Computed values

[DFT-r2SCAN] 4H-SiC [P63mc], Si on C's site next to a vacancy of C, on the quasi-cubic site of C and the quasi-cubic site of C, net spin 1 μB at charge -1 and 0 μB at charge -2 (remark: the same atoms are lower as another defect; it has rearranged away from the named sites; such energies were too low in their lab check): vertical electron photoionization energy of the defect in charge state -2 = 0.64 eV, vertical transition energy for radiative hole capture, initial charge state -2 = 1.97 eV
[harmonic transition-state theory on rev-vdW-DF2] reaction IrO(Cp)* → Ir(Cp)* + O* on Ir(111) (remark: this method missed its lab check on barriers; an adsorbate's ring lies on the surface, and has nearly left its metal; the barrier may be far too high, as the path may not begin at the reactant's lowest pose): lg(k_fwd/s⁻¹) at 200 °C = 7.4, lg(k_fwd/s⁻¹) at 300 °C = 8.6, lg(k_fwd/s⁻¹) at 400 °C = 9.5
[r2SCAN molecular dynamics] bare C54-TiSi2(001), recoil ejection of Ti from the surface, Ti given 7.239 eV along the outward surface normal, 2 Ti-Ti and 8 Ti-Si bonds to the rest of the surface, Δz = 0.07 Å below the highest atom, 1.57 nm² cell, 0 K, single run: instantaneous restoring force experienced by Ti at time 103.02 fs = 0.75 eV/Å, instantaneous restoring force experienced by Ti at time 130.84 fs = 0.40 eV/Å
[r2SCAN+rVV10] slab of Ge(111) whose top-layer atoms are each capped with one H, etch step (*Ge)GeH2(OH) + HF(g) + H2O(g) → *GeH + GeH2F(OH)(g) + H2O(g) (HF breaking the last Ge-Ge back bond, with H2O as the proton's relay), simulation cell of 1.25 nm² (remark: not checked against measurements): co-adsorption energy of the two reactant molecules (negative if bound) = -1.08 eV, E_rxn (non-interacting products minus non-interacting reactants) = -0.08 eV, energy change on forming the adsorbed products from the separated reactants = -0.61 eV, energy to remove the two co-adsorbed product molecules to the gas phase = 0.53 eV
[DFT-r2SCAN] V2N [P-31m], iridium atom occupying a nitrogen lattice site, lowest-energy inequivalent site (remark: not checked against measurements): defect formation energy of dissolved Ir, chemical potentials set by bulk Ir and N2 = 6.31 eV
[DFT-HSE06] V_O + F near the interface of a-HfO2 on a-SiO2 (model 2), in the amorphous HfO2, 1.0 Å away from interface 1 (remark: one site in one model; a lower structure may be missing; not checked against measurements): F binding energy with E_F at the valence band edge of a-HfO2 (free-atom reference, positive = bound) = 3.14 eV, fluorine binding energy (positive when bound, relative to the free atom) for a midgap Fermi level in amorphous HfO2 = 5.92 eV
[transition-state theory on r2SCAN+rVV10] fluorinated β-Ga2O3 (010) surface with an F coverage of 11.6 nm⁻², ligand transfer F* + B(CH3)3 → CH3* + BF(CH3)2, which hands CH3 to a top Ga atom (originally bonded to 3 F and 2 O), surface area of 1.37 nm² per cell (remark: this method missed its lab check on barriers; the surface is metastable, as it has a lower form): log10 of the rate coefficient in s⁻¹ for crossing the activation barrier from the adsorbed state, 150 °C = 8.2, log10 of the rate coefficient in s⁻¹ for crossing the activation barrier from the adsorbed state, 250 °C = 8.9, log10 of the rate coefficient in s⁻¹ for crossing the activation barrier from the adsorbed state, 350 °C = 9.5
[optB88-vdW on rev-vdW-DF2 geometries] bare Al(111), ordered monolayer of the carboxylic acid C19H38O2 (R-COOH → RCOO* + ½ H2, R = octadecyl) (remark: not checked against measurements; a thicker slab binds a little more weakly; a small difference, which magnifies errors): reaction energy per additional molecule as coverage goes from 3.63 to 4.15 nm⁻² (negative if favourable) = -4.8 eV, reaction energy per additional molecule as coverage goes from 4.15 to 4.84 nm⁻² (negative if favourable) = -3.4 eV
[DD-r2SCAN] sinoite (Si2N2O), interstitial arsenic, lowest-energy structure on the migration pathway (remark: a rival form or path lies close; not checked against measurements): lowest principal value of the force dipole tensor at defect charge q = +1, Fermi level at the top of the valence band (positive when it dilates the crystal) = -0.1 eV, middle principal elastic dipole moment at charge +1, Fermi level at VBM (sign convention: positive expands the crystal) = 5.4 eV, highest principal component of the elastic dipole tensor, P_max (charge state +1, Fermi level at the valence band maximum, positive for expansion of the host) = 12.6 eV
[r2SCAN+rVV10//rev-vdW-DF2] HCOOH* → HCOO* + H* on Rh(111) precovered with 3.0 PF3/nm², in-plane cell area 1.01 nm² (remark: the same calculation in rev-vdW-DF2 missed its lab check on clean surfaces' barriers; any barrier to entering the layer is left out; the slab's lower magnetic state isn't used): energy of the activated complex relative to the reactant in the gas phase = -0.58 eV
[transition-state theory on RPBE//r2SCAN+rVV10] GaN(10-10) with each surface Ga terminated by one F and each surface N by one H, etch step *NH + HI(g) → I (on 1 Ga) + *NH-H (HI splitting its H-I bond), simulation cell of 0.99 nm² (remark: not checked against measurements): log10(r/s⁻¹) for barrier crossing per vacant site from the gas at 1 Torr and 25 °C = -36.0, log10(r/s⁻¹) for barrier crossing per vacant site from the gas at 1 Torr and 250 °C = -19.6, log10(r/s⁻¹) for barrier crossing per vacant site from the gas at 1 Torr and 600 °C = -10.7
[DD-PBE0 on HSE06 geometries] AlN, tantalum atom occupying an aluminum lattice site, charge 0, spin 1, about C3v symmetry, nucleus: Al with 4 N at 1.86 to 1.90 Å, 3.19 Å from the atom with the most spin, mean of 6 alike: aluminum-27 nuclear quadrupole coupling eQV_zz/h = -1.91 MHz, ∫(ρ↑ − ρ↓) dV over the atom's Voronoi cell = 0.014 electrons
[DFT-HSE06] Hf0.5Zr0.5O2 (polar orthorhombic, Pca2_1) co-doped with La on 6.25% and Gd on 6.25% of cation sites, with charge-compensating vacancies on 3.12% of the O sublattice, fully relaxed, single Hf14Zr14La2Gd2O62 SQS: mean static dielectric constant at fixed strain = 24.4, static dielectric constant along the long a axis at fixed strain = 21.0, static dielectric tensor component ε_22 at constant strain = 24.9, static dielectric tensor component ε_33 at fixed strain, with 3 along the polar axis c = 27.3
[optB88-vdW//rev-vdW-DF2] adsorbed SiH3Cl → adsorbed SiH2Cl + adsorbed H on Ni/Si-terminated NiSi(111) bearing 1.9 acac ligands per nm², 1.54 nm² cell, acac: acetylacetonate (remark: not checked against measurements): ΔE of reaction with adsorbates at infinite separation = -0.81 eV
[DFT-HSE06] InP, gallium atom occupying a phosphorus lattice site, charge +3, spin 1/2, about Cs symmetry, nucleus: P with 4 In at 2.54 to 2.56 Å, 7.23 Å from the atom with the most spin, mean of 2 alike (remark: this charge is never the stable one): ∫(ρ↑ − ρ↓) dV over the atom's Voronoi cell = 0.017 electrons, net s-electron spin within the atom's projector augmented-wave sphere = 0.001 electrons, spin-up minus spin-down p occupation in the atom's PAW sphere = 0.009 electrons
[RPBE] ScAl3 [Pm-3m], ordered fcc (L1_2), tensile axis ∥ [211], σ_ij = 0 except for the axial component (remark: the same calculation in r2SCAN missed its lab check; in r2SCAN an instability sets in before the peak): ideal strength in tension (first peak of the true stress vs. strain curve) = 13.0 GPa